First-principles data

According to PBEsol, C16 Zr₂Ni (uniaxial strain ∥ [110]: +2.25%) has a density of states N(E) averaged over approximately E_F ± 0.2 eV of 1.024 states/eV per atom, a ΔE vs. the undeformed cell of 1.020 meV per atom and a uniaxial stress σ (positive in tension) of 0.930 GPa.
At the SCAN level, V₆RuPd (Pm3̄) shows a density of states N(E) averaged over approximately E_F ± 0.2 eV of 0.711 states/eV per atom.
According to HSE06, Cr2InB2 (Cmmm) (+4.5% uniaxial strain along [010]) has a density of states N(E) averaged over approximately E_F ± 0.2 eV of 0.504 states/eV per atom, a ΔE vs. the undeformed cell of 12.91 meV per atom and a uniaxial stress σ (positive in tension) of 7.946 GPa.
At the r2SCAN+rVV10 level, Mg₃Ga (Pm3̄m) shows a density of states N(E) averaged over approximately E_F ± 0.2 eV of 0.362 states/eV per atom, a mean Fermi velocity ⟨v_F⟩ of 10.43 10⁵ m/s, an intraband plasma frequency ω_p (isotropic average) of 7.860 eV and a direction-averaged ρλ of 9.195 10⁻¹⁶ Ω m².
At the vdW-DF3-opt2 level, Sc₄Au₃Tl (R3̄m) (external pressure of 3 GPa) shows a density of states N(E) averaged over approximately E_F ± 0.2 eV of 0.887 states/eV per atom.
According to LDA (VWN), Ta2Si (I4/mcm) has a density of states N(E) averaged over approximately E_F ± 0.2 eV of 0.573 states/eV per atom.
According to MS-B86bl, BaLaPt₄ (F4̄3m) has a density of states N(E) averaged over approximately E_F ± 0.2 eV of 0.661 states/eV per atom.
At the HSE06 level, Mn₂FeGe (F4̄3m) shows a density of states N(E) averaged over approximately E_F ± 0.2 eV of 0.455 states/eV per atom, a spin polarization near the Fermi level of -62.45 % and a highest spin magnetic moment among all atomic sites of 4.189 μ_B.
At the PBEsol level, Nb₂MoAu (P4/mmm) shows a density of states N(E) averaged over approximately E_F ± 0.2 eV of 0.866 states/eV per atom, a mean Fermi velocity ⟨v_F⟩ of 3.737 10⁵ m/s, an arithmetic mean of the Voigt and Reuss shear moduli of 58.66 GPa, a Hill-averaged Young's modulus of 161.0 GPa, an elastic stiffness coefficient c11 of 293.2 GPa and an elastic stiffness coefficient c12 of 180.4 GPa.
According to MS1, ZrNbSi₂As₂ (P4mm) has a density of states N(E) averaged over approximately E_F ± 0.2 eV of 0.254 states/eV per atom.
At the HSE06 level, TiCo₃Zn₂ (P4/mmm) shows a density of states N(E) averaged over approximately E_F ± 0.2 eV of 0.320 states/eV per atom, an arithmetic mean of the Voigt and Reuss shear moduli of 103.7 GPa, a Hill-averaged Young's modulus of 261.2 GPa, an elastic stiffness coefficient c11 of 293.3 GPa, an elastic stiffness coefficient c12 of 141.6 GPa and an elastic stiffness coefficient c13 of 122.6 GPa.
According to PBEsol, LaYPd₂Ga₂ (P3̄m1) (at the lattice parameters of LaScPd₂Ga₂) has a density of states N(E) averaged over approximately E_F ± 0.2 eV of 0.623 states/eV per atom, an intraband plasma frequency ω_p (isotropic average) of 4.179 eV, an intraband plasma frequency ω_p (E ∥ ab) of 4.201 eV, a ħω_p,c of 4.133 eV, a direction-averaged ρλ of 14.23 10⁻¹⁶ Ω m² and an in-plane ρ_0 × λ (⊥ c) of 14.61 10⁻¹⁶ Ω m².